| compound | space group | system | measured | method | remark | result |
|---|---|---|---|---|---|---|
| trigonal Y3Zr2N4 | P-3m1 | substitutional Sn impurity at the Zr site (SnZr), 1 in 8 | - | r²SCAN | - | cell parameter a 3.389 angstrom; c-axis lattice parameter 13.96 angstrom; average distance from the dopant site to its 6 nearest neighbors 2.432 angstrom; per-atom volume change ΔV/V0 1.309 % |
| trigonal Nb3WCN3(11-20) | P3m1 | 4.4 Å film | - | HSE06 | - | workfunction 3.97 eV |
| cubic ZrPtIn(110) | F-43m | 6.7 Å film | - | r2SCAN+SOC | - | electronic DOS in a window of about ±0.2 eV centered on the Fermi energy 1.205 states/eV per atom |
| tetragonal BaLa2ZnO5 | I4/mcm | substitutional Ga impurity at the Zn site (GaZn), 1 in 4 | - | r²SCAN | - | substitution energy 1.20 eV |
| rhombohedral SnSi3S6 | R3 | - | - | GW (G0W0 from HSE06) | - | calculated band gap 1.73 eV |
| orthorhombic PbBrI | Pnma | - | - | r²SCAN | - | formation enthalpy -1.05 eV/atom |
| Cs2PbF6 | P-3m1 | (11-20) surface, 9.6 Å film | - | PBEsol | - | electron affinity χ 4.79 eV |
| triclinic MgPb2SnSe4 | P-1 | - | - | HSE06 | - | calculated largest energy gap near the Fermi level 0.734 eV; calculated energy separation between the highest filled and lowest empty states 0.734 eV |
| Ba2CaMgCd2P2As2 | Cm | - | - | PBEsol | - | direction-averaged hole mass mh (harmonic mean) 0.256 m0; G_VRH 30.85 GPa; modulus of elasticity (Hill average) 77.00 GPa; highest zone-center phonon frequency of the computed cell 270.5 cm-1; mixing energy relative to BaCaCdPAs and BaMgCdPAs in the Cmc21 structure -1.631 meV/atom; VRH Poisson's ratio 0.248 |
| BaZnGe | - | thin film exposing the (11-20) face, about 9 Å thick, with Ca for the outermost Ba | - | optB88-vdW | - | valence band maximum below the vacuum level 3.62 eV |
| trigonal Mg3Pd4Al2(11-20) | P-3m1 | 8.7 Å film | - | r2SCAN+rVV10 | doubtful | electronic DOS in a window of about ±0.2 eV centered on the Fermi energy 0.441 states/eV per atom |
| La3Au2Ag3 | P31m | Li substituting for Au, 1 in 6 | - | PET-OMAD-S (machine-learned potential) | - | substitution energy 1.73 eV |
| trigonal HfTa2NbN4 | P3m1 | neutral Ta vacancy (VTa) (site 2 of 2), 32-atom cell | - | PBEsol | - | electronic DOS in a window of about ±0.4 eV centered on the Fermi energy 0.280 states/eV per atom |
| monoclinic RbHS | P2_1/m | - | RbHS (R-3m): formation enthalpy -62.4 kcal/mol, or -0.902 eV/atom (298 K) | HSE06 | - | formation enthalpy -0.85 eV/atom |
| orthorhombic YbCuSb | Cmc2_1 | substitutional Bi impurity at the Sb site (BiSb), 1 in 8 | - | PBEsol | doubtful | electronic DOS in a window of about ±0.4 eV centered on the Fermi energy 3.772 states/eV per atom |
| CaCo4As2 | - | thin film exposing the (100) face, about 14 Å thick (on the ordered crystal's own axes), with P for the outermost As | - | HSE06 | - | calculated band gap 0.00 eV |
| monoclinic PtGeS2Se | C2/m | substitutional P impurity at the S site (PS) (2-fold site), 5% P | - | HSE06 | - | calculated largest energy gap near the Fermi level 1.199 eV; calculated energy separation between the highest filled and lowest empty states 1.199 eV; net spin magnetization integrated over the cell 1 μ_B; largest on-site spin moment 0.471 μ_B |
| monoclinic InAlN2 | Cm | neutral In vacancy (VIn) (site 3 of 3), 32-atom cell | Al0.5In0.5N (alloy, wurtzite, P63mc): optical gap 2.56 eV (film, sputtered on sapphire, degenerate n-type 10^20-10^21 cm-3, Burstein-Moss shifted) | evGW0@r2SCAN | - | calculated largest energy gap near the Fermi level 1.262 eV; calculated energy separation between the highest filled and lowest empty states 1.262 eV |
| tetragonal La2SnGe2 | P4/mbm | - | - | vdW-DF3-opt2 | - | electronic DOS in a window of about ±0.4 eV centered on the Fermi energy 0.454 states/eV per atom |
| monoclinic SrCa5Ag6 | P2/m | neutral Ca vacancy (VCa) (site 2 of 3), 24-atom cell, from the pure elements | - | r²SCAN | - | ΔEf 0.78 eV |
| cubic Zn3N2 | - | substitutional Ge impurity at the N site (GeN) (site 1 of 2), 1 in 16 | - | r2SCAN+rVV10 | - | calculated energy separation between the highest filled and lowest empty states 0.000 eV |
| GaAl2AsSb2 | I-4m2 | (100) surface, 10.6 Å film | - | HISS | - | electron affinity χ 4.14 eV |
| MgHgZn3Te5 | R3m | Ga substituting for Mg, 1 in 4 | - | r²SCAN | - | cell parameter a 4.436 angstrom; c-axis lattice parameter 54.59 angstrom; average distance from the dopant site to its 4 nearest neighbors 2.745 angstrom; per-atom volume change ΔV/V0 0.270 % |
| tetragonal Ta2Al | I4_1/amd | - | - | HSE12 | - | electronic DOS in a window of about ±0.4 eV centered on the Fermi energy 0.313 states/eV per atom |
| trigonal Hf3Se4Te2 | P3m1 | - | - | HSEsol | - | electronic DOS in a window of about ±0.4 eV centered on the Fermi energy 0.104 states/eV per atom |
| hexagonal ScHfZr6 | P-6m2 | - | - | MS-PBEl | - | electronic DOS in a window of about ±0.4 eV centered on the Fermi energy 0.917 states/eV per atom |
| Ti4CoPd | P4/mmm | (101) surface, 11.4 Å film | - | r²SCAN | - | workfunction 3.30 eV |
| rhombohedral Y2PtTe(11-20) | R3m | 10.3 Å film | - | HSE06 | - | electronic DOS in a window of about ±0.2 eV centered on the Fermi energy 0.281 states/eV per atom |
| Cd4AsSe2I | I-42m | neutral I-on-As antisite, 32-atom cell, from the pure elements | - | PET-OMat-S (machine-learned potential) | - | ΔEf 0.62 eV |
| hexagonal Sc3C2Sb | P6_3/mmc | neutral Sb-on-Sc antisite defect (SbSc) (3-fold site), 36-atom cell, from the pure elements | - | PET-OMat-S (machine-learned potential) | - | ΔEf 2.35 eV |
| rhombohedral Mg2InVO6 | R3 | - | - | HSE06 | - | calculated largest energy gap near the Fermi level 3.271 eV; calculated energy separation between the highest filled and lowest empty states 3.271 eV |
| orthorhombic La3PSe2 | Immm | - | - | HSE06 | - | calculated band gap 0.00 eV |